Simulation summary

Crystal; System; Functional; Remark; Result
amorphous SiBCN containing 8 atomic percent hydrogen (modeled as Si28B24N54C8H10); reaction Si-N + H2O → Si-OH + H-N of one molecule with one Si-N bond, at one 1.71 Å bond taken as typical, where the attacked silicon bonds to 3 N and 1 C and the departing nitrogen to 1 H and 2 Si, making angles of 114° and 128° with the bond; r2SCAN+rVV10; "this method missed its lab check on reaction energies; the glass is a bond-switching model; this glass's gap and easiest reactions may be those of defects; the attacked bond doesn't fully break"; "Gibbs free energy of reaction at 25 °C with each gas at 1 bar 1.68 eV; Gibbs free energy of reaction at 400 °C with each gas at 1 bar 2.31 eV; Gibbs free energy of reaction at 900 °C with each gas at 1 bar 3.11 eV"
organosilicate glass (SiCOH) with two methyl groups to three Si (modelled as Si27C18O45H54); reaction Si-O + HCl → Si-Cl + H-O of one molecule with one Si-O bond, at one 1.65 Å bond picked for a low transition state, with the attacked Si bonded to 3 O and 1 C, and the leaving O to 2 Si at an angle of 127° to the bond; r2SCAN+rVV10; "this method missed its lab check on reaction energies; the glass is a bond-switching model"; "Gibbs free energy of reaction at 25 °C with each gas at 1 bar 0.53 eV; Gibbs free energy of reaction at 400 °C with each gas at 1 bar 1.07 eV; Gibbs free energy of reaction at 900 °C with each gas at 1 bar 1.76 eV"
a-SiN:H ([H] = 20 at.%, cell composition Si44N62H26); reaction Si-H + HBr → Si-Br + H2 of one molecule with one Si-H bond, one site selected as typical, initial bond length 1.48 Å, attacked Si linked to 2 H and 2 N, leaving-group H to 1 Si; r2SCAN+rVV10; "this method missed its lab check on reaction energies; the glass is a bond-switching model"; "ΔG of reaction with the byproduct outgassed at 25 °C, 1 bar per gas -0.11 eV; ΔG of reaction with the byproduct outgassed at 400 °C, 1 bar per gas 0.00 eV; ΔG of reaction with the byproduct outgassed at 900 °C, 1 bar per gas 0.12 eV"
amorphous Si36N22C28H54 (SiCN:H, [H] = 39 at.%); reaction Si-N + HBr → Si-Br + H-N of one molecule with one Si-N bond, at a single typical bond 1.76 Å long, where the attacked Si has 1 Si–H, 1 Si–N and 2 Si–C bonds and the leaving N has 3 N–Si bonds, the reacting one at 106° and 117° to the others; r2SCAN+rVV10; "this method missed its lab check on reaction energies; the glass is a bond-switching model"; "Gibbs free energy of reaction at 25 °C with each gas at 1 bar -0.39 eV; Gibbs free energy of reaction at 400 °C with each gas at 1 bar 0.17 eV; Gibbs free energy of reaction at 900 °C with each gas at 1 bar 0.90 eV"
amorphous silicon oxycarbide with 9% C and no H (modelled as Si42C10O64); reaction Si-O + H2 → Si-H + H-O of one molecule with one Si-O bond, at one 1.61 Å bond picked as typical, with the attacked Si bonded to 4 O, and the leaving O to 2 Si at an angle of 129° to the bond; r2SCAN+rVV10; "this method missed its lab check on reaction energies; the glass is a bond-switching model; the attacked bond doesn't fully break"; "Gibbs free energy of reaction at 25 °C with each gas at 1 bar 2.03 eV; Gibbs free energy of reaction at 400 °C with each gas at 1 bar 2.53 eV; Gibbs free energy of reaction at 900 °C with each gas at 1 bar 3.20 eV"
amorphous Si46N32C26H28 (SiCN:H, [H] = 21 at.%); reaction Si-H + NH3 → Si-NH2 + H2 of one molecule with one Si-H bond, at one 1.49 Å bond picked for a low product, with the attacked Si bonded to 1 H, 2 N and 1 C, and the leaving H to 1 Si; r2SCAN+rVV10; "this method missed its lab check on reaction energies; the glass is a bond-switching model; this glass's gap and easiest reactions may be those of defects"; "ΔG of reaction with the byproduct outgassed at 25 °C, 1 bar per gas -0.84 eV; ΔG of reaction with the byproduct outgassed at 400 °C, 1 bar per gas -0.75 eV; ΔG of reaction with the byproduct outgassed at 900 °C, 1 bar per gas -0.69 eV"
amorphous SiOCN with 11% H (modelled as Si40O40N18C10H14); reaction Si-N + HF → Si-F + H-N of one molecule with one Si-N bond, at one 1.73 Å bond picked for a low transition state, with the attacked Si bonded to 3 O and 1 N, and the leaving N to 1 H and 2 Si at angles of 116° and 116° to the bond; r2SCAN+rVV10; "this method missed its lab check on reaction energies; the glass is a bond-switching model"; "Gibbs free energy of reaction at 25 °C with each gas at 1 bar -0.07 eV; Gibbs free energy of reaction at 400 °C with each gas at 1 bar 0.49 eV; Gibbs free energy of reaction at 900 °C with each gas at 1 bar 1.21 eV"
amorphous Si4O5N2 network; reaction Si-O + HF → Si-F + H-O of one molecule with one Si-O bond, one site picked for a low-lying TS, d(Si–O) = 1.64 Å, ∠Si–O–Si = 94°, attacked Si bound to 3 O + 1 N, leaving O to 2 Si; r2SCAN+rVV10; "this method missed its lab check on reaction energies; a learned potential made the glass"; "Gibbs free energy of reaction at 25 °C with each gas at 1 bar -0.73 eV; Gibbs free energy of reaction at 400 °C with each gas at 1 bar -0.17 eV; Gibbs free energy of reaction at 900 °C with each gas at 1 bar 0.55 eV"
amorphous SiO2 network; reaction Si-O + HCl → Si-Cl + H-O of one molecule with one Si-O bond, one site picked for a low-lying product, d(Si–O) = 1.63 Å, ∠Si–O–Si = 143°, attacked Si bound to 4 O, leaving O to 2 Si; r2SCAN+rVV10; "this method missed its lab check on reaction energies; a learned potential made the glass"; "Gibbs free energy of reaction at 25 °C with each gas at 1 bar 0.16 eV; Gibbs free energy of reaction at 400 °C with each gas at 1 bar 0.72 eV; Gibbs free energy of reaction at 900 °C with each gas at 1 bar 1.43 eV"
hydrogenated amorphous silicon carbide (SiC:H) with 42% H (modelled as Si40C44H60); reaction Si-CH3 + HF → Si-F + CH4 of one molecule with one Si-CH3 bond, at one 1.85 Å bond picked for a low transition state, with the attacked Si bonded to 4 C, and the leaving C to 3 H and 1 Si at angles of 105°, 111° and 116° to the bond; r2SCAN+rVV10; "this method missed its lab check on reaction energies; the glass is a bond-switching model"; "ΔG of reaction with the byproduct outgassed at 25 °C, 1 bar per gas -1.83 eV; ΔG of reaction with the byproduct outgassed at 400 °C, 1 bar per gas -1.83 eV; ΔG of reaction with the byproduct outgassed at 900 °C, 1 bar per gas -1.80 eV"
borophosphosilicate glass with three B and two P to 14 Si (modelled as Si28B6P4O75); reaction Si-O + H2 → Si-H + H-O of one molecule with one Si-O bond, at one 1.62 Å bond picked for a low product, with the attacked Si bonded to 4 O, and the leaving O to 1 B and 1 Si at an angle of 121° to the bond; r2SCAN+rVV10; "this method missed its lab check on reaction energies; the glass is a bond-switching model; other bonds change too; includes a lasting rearrangement of the glass"; "Gibbs free energy of reaction at 25 °C with each gas at 1 bar 1.04 eV; Gibbs free energy of reaction at 400 °C with each gas at 1 bar 1.51 eV; Gibbs free energy of reaction at 900 °C with each gas at 1 bar 2.13 eV"
amorphous organosilicate dielectric (SiCOH) averaging 0.33 methyl groups per silicon atom (simulated as Si30C10O55H30); reaction Si-O + HF → Si-F + H-O of one molecule with one Si-O bond, one site picked for a low-lying TS, d(Si–O) = 1.64 Å, ∠Si–O–Si = 124°, attacked Si bound to 3 O + 1 C, leaving O to 2 Si; r2SCAN+rVV10; "this method missed its lab check on reaction energies; the glass is a bond-switching model"; "Gibbs free energy of reaction at 25 °C with each gas at 1 bar -0.09 eV; Gibbs free energy of reaction at 400 °C with each gas at 1 bar 0.44 eV; Gibbs free energy of reaction at 900 °C with each gas at 1 bar 1.11 eV"
silicon-rich a-SiN:H ([H] = 13 at.%, cell composition Si52N56H16); reaction Si-H + HF → Si-F + H2 of one molecule with one Si-H bond, one site selected for low final-state energy, d(Si–H) = 1.49 Å, attacked Si with 1 H and 3 N neighbors, leaving H with 1 Si; r2SCAN+rVV10; "this method missed its lab check on reaction energies; the glass is a bond-switching model"; "ΔG of reaction with the byproduct outgassed at 25 °C, 1 bar per gas -1.66 eV; ΔG of reaction with the byproduct outgassed at 400 °C, 1 bar per gas -1.58 eV; ΔG of reaction with the byproduct outgassed at 900 °C, 1 bar per gas -1.50 eV"
amorphous Al2SiO5 network; reaction Al-O + HF → Al-F + H-O of one molecule with one Al-O bond, representative scissile bond of 1.75 Å, attacked Al center 4-fold coordinated by O, departing O 3-fold by Al, angled 93° and 146° from that bond; r2SCAN+rVV10; "this method missed its lab check on reaction energies; a learned potential made the glass; other bonds change too; the search is unsure in glasses with a metal"; "Gibbs free energy of reaction at 25 °C with each gas at 1 bar -0.10 eV; Gibbs free energy of reaction at 400 °C with each gas at 1 bar 0.49 eV; Gibbs free energy of reaction at 900 °C with each gas at 1 bar 1.27 eV"
bridged organosilica glass (SiCOH) with 25% CH2 and 75% O bridges (simulated as Si32C16O48H32); reaction Si-C + H2O → Si-OH + H-C of one molecule with one Si-C bond, attack at the Si of one SiO2C2 unit, 1.87 Å bond picked for low final-state energy, leaving C attached to 2 H and 2 Si at 107°, 111° and 116° to this bond; r2SCAN+rVV10; "this method missed its lab check on reaction energies; the glass is a bond-switching model"; "Gibbs free energy of reaction at 25 °C with each gas at 1 bar -0.67 eV; Gibbs free energy of reaction at 400 °C with each gas at 1 bar -0.08 eV; Gibbs free energy of reaction at 900 °C with each gas at 1 bar 0.67 eV"
amorphous HfO2; reaction Hf-O + CH3OH → Hf-OCH3 + H-O of one molecule with one Hf-O bond, at one 2.12 Å bond picked as typical, with the attacked Hf bonded to 6 O, and the leaving O to 4 Hf at angles of 89°, 102° and 137° to the bond; r2SCAN+rVV10; "this method missed its lab check on reaction energies; a learned potential made the glass; other bonds change too; the search is unsure in glasses with a metal; the molecule falls apart with no barrier"; "Gibbs free energy of reaction at 25 °C with each gas at 1 bar 4.15 eV; Gibbs free energy of reaction at 400 °C with each gas at 1 bar 4.97 eV; Gibbs free energy of reaction at 900 °C with each gas at 1 bar 6.05 eV"
phosphosilicate glass (P/Si molar ratio 0.125, simulated as Si32P4O74); reaction Si-O + HCl → Si-Cl + H-O of one molecule with one Si-O bond, attack at the Si of one SiO4 unit, 1.61 Å bond taken as typical, leaving O shared by 2 Si with a bridging angle of 158°; r2SCAN+rVV10; "this method missed its lab check on reaction energies; the glass is a bond-switching model"; "Gibbs free energy of reaction at 25 °C with each gas at 1 bar 1.04 eV; Gibbs free energy of reaction at 400 °C with each gas at 1 bar 1.59 eV; Gibbs free energy of reaction at 900 °C with each gas at 1 bar 2.30 eV"
amorphous MgAl2O4 network; reaction Al-O + H2O → Al-OH + H-O of one molecule with one Al-O bond, for one 1.83 Å Al–O bond chosen for its low-energy transition state, attacked Al coordinated by 4 O, leaving O by 3 Al, Al–O–Al angles 112° and 131° to that bond; r2SCAN+rVV10; "this method missed its lab check on reaction energies; a learned potential made the glass; other bonds change too; the search is unsure in glasses with a metal; includes a lasting rearrangement of the glass"; "Gibbs free energy of reaction at 25 °C with each gas at 1 bar 0.03 eV; Gibbs free energy of reaction at 400 °C with each gas at 1 bar 0.70 eV; Gibbs free energy of reaction at 900 °C with each gas at 1 bar 1.55 eV"
amorphous SiO_x network with stoichiometry x = 1.75 (represented by Si40O70); reaction Si-O + NH3 → Si-NH2 + H-O of one molecule with one Si-O bond, for a representative 1.63 Å Si–O bond, attacked Si coordinated by 3 O and 1 Si, leaving O by 2 Si, Si–O–Si angle 144°; r2SCAN+rVV10; "this method missed its lab check on reaction energies; the glass is a bond-switching model; other bonds change too"; "Gibbs free energy of reaction at 25 °C with each gas at 1 bar 1.75 eV; Gibbs free energy of reaction at 400 °C with each gas at 1 bar 2.38 eV; Gibbs free energy of reaction at 900 °C with each gas at 1 bar 3.18 eV"
amorphous Si2N2O network; reaction Si-N + HBr → Si-Br + H-N of one molecule with one Si-N bond, single representative site, d(Si–N) = 1.76 Å, attacked Si coordination: 1 O + 3 N, leaving N coordination: 3 Si, ∠Si–N–Si = 134° and 139° to the breaking bond; r2SCAN+rVV10; "this method missed its lab check on reaction energies; a learned potential made the glass; the molecule splits at another bond first"; "Gibbs free energy of reaction at 25 °C with each gas at 1 bar 2.62 eV; Gibbs free energy of reaction at 400 °C with each gas at 1 bar 3.25 eV; Gibbs free energy of reaction at 900 °C with each gas at 1 bar 4.05 eV"
amorphous HfAl2O5 network; reaction Al-O + NH3 → Al-NH2 + H-O of one molecule with one Al-O bond, representative scissile bond of 1.82 Å, attacked Al center 5-fold coordinated by O, departing O 3-fold by Al, angled 98° and 132° from that bond; r2SCAN+rVV10; "this method missed its lab check on reaction energies; a learned potential made the glass; other bonds change too; the search is unsure in glasses with a metal; the attacked bond doesn't fully break"; "Gibbs free energy of reaction at 25 °C with each gas at 1 bar 2.14 eV; Gibbs free energy of reaction at 400 °C with each gas at 1 bar 2.81 eV; Gibbs free energy of reaction at 900 °C with each gas at 1 bar 3.66 eV"
amorphous HfSiO4 network; reaction Si-O + H2O → Si-OH + H-O of one molecule with one Si-O bond, at one 1.59 Å bond chosen for a low-energy saddle point, where the Si under attack has 4 O neighbours and the leaving O has 1 Si and 1 Hf, its other bond lying at 117° to this one; r2SCAN+rVV10; "this method missed its lab check on reaction energies; a learned potential made the glass; other bonds change too; the search is unsure in glasses with a metal; the attacked bond doesn't fully break"; "Gibbs free energy of reaction at 25 °C with each gas at 1 bar 0.10 eV; Gibbs free energy of reaction at 400 °C with each gas at 1 bar 0.73 eV; Gibbs free energy of reaction at 900 °C with each gas at 1 bar 1.53 eV"
amorphous Al2O3 network; reaction Al-O + NH3 → Al-NH2 + H-O of one molecule with one Al-O bond, representative scissile bond of 1.82 Å, attacked Al center 5-fold coordinated by O, departing O 3-fold by Al, angled 118° and 132° from that bond; r2SCAN+rVV10; "this method missed its lab check on reaction energies; a learned potential made the glass; other bonds change too; the search is unsure in glasses with a metal; the attacked bond doesn't fully break"; "Gibbs free energy of reaction at 25 °C with each gas at 1 bar 2.38 eV; Gibbs free energy of reaction at 400 °C with each gas at 1 bar 3.06 eV; Gibbs free energy of reaction at 900 °C with each gas at 1 bar 3.94 eV"
fluorinated silica glass (SiOF) at 7 at.% F (simulated as Si36F8O68); reaction Si-F + H2 → Si-H + HF of one molecule with one Si-F bond, one site selected as typical, initial bond length 1.59 Å, attacked Si linked to 1 F and 3 O, leaving-group F to 1 Si; r2SCAN+rVV10; "this method missed its lab check on reaction energies; the glass is a bond-switching model"; "ΔG of reaction with the byproduct outgassed at 25 °C, 1 bar per gas 1.54 eV; ΔG of reaction with the byproduct outgassed at 400 °C, 1 bar per gas 1.46 eV; ΔG of reaction with the byproduct outgassed at 900 °C, 1 bar per gas 1.38 eV"